Computed values

When oxygen vacancy (V_O) in the vicinity of the HfO2/GaN(0001) interface (0.8 Å into the amorphous HfO2 from interface 1, the Ga face, (0001), of GaN against HfO2, at a site bonded to 1 Ga + 2 Hf, Fermi level at the VBM of GaN, against O2 molecules) is calculated with HISS (remark: one site in one model; includes a wider rearrangement of the stack; not converged with the cell's size; not checked against measurements), the defect formation energy E_f for q = +1 is 2.70 eV and the defect formation energy E_f for q = 0 is 5.14 eV.

When the reaction PtF6* → PtF5* + F* on Si-terminated PtSi(011) (axes b < a < c) precovered with 3.8 CH3 per nm² (supercell area of 1.58 nm²) is calculated with RPBE//rev-vdW-DF2 (remark: an adsorbed state may be short-lived; it may split as it lands; no saddle, as the path falls straight to the products; further bonds break past the saddle), the E_a along the proposed path (from the adsorbed reactant) is 0.16 eV.

When the Zn_Ga–Zr_Ga center in β-Ga2O3 (C2/m) (q = 0, 6-fold coordinated Ga site, host Ga–O bond lengths 1.94–2.07 Å) is calculated with r²SCAN (remark: such values missed their lab check, which had only other elements), the Ga 2p E_B(defective) − E_B(pristine) in the initial-state picture for an atom 2.8 Å from the defect centre is -0.03 eV, the Ga 2p E_B(defective) − E_B(pristine) in the initial-state picture for an atom 4.0 Å from the defect centre is -0.15 eV, the Ga 2p E_B(defective) − E_B(pristine) in the initial-state picture for an atom 4.5 Å from the defect centre is -0.25 eV and the Ga 2p E_B(defective) − E_B(pristine) in the initial-state picture for an atom 4.7 Å from the defect centre is 0.14 eV.

We ran DD-r²SCAN on the Ta_Hf–V_O center in HfZrO4 (Pc) (atomically ordered alloy, global-minimum geometry for each charge state q) (remark: its two charges lie on unlike sites or axes; not checked against measurements) and found that its (+3/+1) thermodynamic transition level above the valence band edge is 3.90 eV, its pressure dependence of the (+3/+1) level above E_V, d(E_T − E_V)/dP is -15 meV/GPa and its pressure coefficient of the (+3/+1) transition level relative to the conduction band, as depth below the CBM is 29 meV/GPa.

When the band of the bend of OH bonded to Si (the 2nd highest in wavenumber of 3 such; 2 modes per cell) at the reacting site after the step Si-O-H* + HfCl4 → Si-O-HfCl3* + HCl (earlier: SiCl4 binds at O-H and loses Cl as HCl, then H2O replaces the grafted group's Cl with OH, releasing HCl (three times)) on hydroxylated (101) face of α-cristobalite SiO2 with 4.9 OH nm⁻² present as single silanols (1.6 nm² surface cell) is calculated with r²SCAN+rVV10 (remark: such values missed their lab check in r2SCAN+rVV10; the product may have lower forms), the intensity-weighted mean harmonic frequency is 1028 cm-1.

We ran ωB97M-V//ωB97X-D3(BJ) on the gas-phase protolysis NiCp2 + PH3 → Ni(PH2)Cp + CpH (remark: this method missed its lab check on transition metals' reaction enthalpies) and found that its enthalpy of reaction at 298 K is 119.0 kJ/mol, its free enthalpy of reaction Δ_rG at 100 °C and 1 bar is 97.3 kJ/mol, its free enthalpy of reaction Δ_rG at 200 °C and 1 bar is 91.5 kJ/mol, its free enthalpy of reaction Δ_rG at 300 °C and 1 bar is 85.9 kJ/mol and its free enthalpy of reaction Δ_rG at 400 °C and 1 bar is 80.2 kJ/mol.

We ran HSE06 on the F_O–Zn_In center in bixbyite In2O3 (charge +1, spin 1/2, on the In site with 6 O at a mean 2.19 Å, about C1 symmetry, nucleus: In with 6 O at 2.12 to 2.26 Å, 3.86 Å from the atom with the most spin) (remark: the isotropic part lacks core polarization) and found that its ¹¹⁵In isotropic hyperfine constant is -63.6 MHz and its axial hyperfine parameter b for indium-115 (with A∥ = a + 2b) is -0.84 MHz.

We ran PBEsol on HSE06 geometries on Mg on Al's site next to N on O's site in α-Al2O3 (R-3c) (charge -1, spin 1/2, about C1 symmetry, nucleus: O with 3 Al at 1.82 to 1.92 Å and 1 Mg at 1.97 Å, 2.88 Å from the atom with the most spin) and found that its ¹⁷O A_iso is -6.86 MHz, its electron–nuclear dipolar coupling constant T for ¹⁷O (A∥ = A_iso + 2T) is -4.34 MHz, its ¹⁷O C_Q is 2.32 MHz and its atomic spin population (Voronoi partitioning) is 0.027 electrons.